Task: estimate the r²SCAN result for LiPdSi (P63/mmc).
Answer: total magnetic moment per atom 0.00 μB per atom

Q: What does r²SCAN give for Fe2Co3 (I4/mmm)?
A: The total magnetic moment per atom is 2.27 μB per atom.

Task: estimate the r²SCAN result for Mn5B3 (No. 140).
Answer: total magnetic moment per atom 1.08 μB per atom

Task: estimate the r²SCAN result for SrCoB (No. 129).
Answer: total magnetic moment per atom 0.00 μB per atom

Task: estimate the r²SCAN result for Sr2Bi2S5 (No. 164).
Answer: total magnetic moment per atom 0.00 μB per atom

Q: What does r²SCAN give for Pd4PbAs3 (Imm2)?
A: The total magnetic moment per atom is 0.00 μB per atom.

Q: What does r²SCAN give for PdZn7Ge8As12P4 (No. 1)?
A: The total magnetic moment per atom is 0.00 μB per atom.

Task: estimate the r²SCAN result for Sr2NiRh (No. 38).
Answer: total magnetic moment per atom 0.00 μB per atom

Q: What does r²SCAN give for Li2Mg3Si2 (No. 10)?
A: The total magnetic moment per atom is 0.00 μB per atom.

Q: What does r²SCAN give for Dy2Pd2Ge3 (No. 63) (remark: 4f moments left out)?
A: The total magnetic moment per atom is 0.00 μB per atom.

Q: What does r2SCAN+rVV10 give for ZnAlSbTe (R3m)?
A: The total magnetic moment per atom is 0.00 μB per atom.

Q: What does r²SCAN give for LiHoW2O8 (No. 15) (remark: 4f moments left out)?
A: The total magnetic moment per atom is 0.00 μB per atom.

Q: What does r2SCAN+D4 give for Ho3AlC3 (No. 62) (remark: 4f moments left out)?
A: The total magnetic moment per atom is 0.00 μB per atom.

Task: estimate the r²SCAN result for HfGeO4 (I41/amd).
Answer: total magnetic moment per atom 0.00 μB per atom

Q: What does r²SCAN give for Ca2ZnSi2O7 (No. 113)?
A: The total magnetic moment per atom is 0.00 μB per atom.

Task: estimate the r²SCAN result for UNiGa (No. 189).
Answer: total magnetic moment per atom 0.00 μB per atom
As measured, it has a saturation moment per atom of 0.433 μB (single crystal, along c).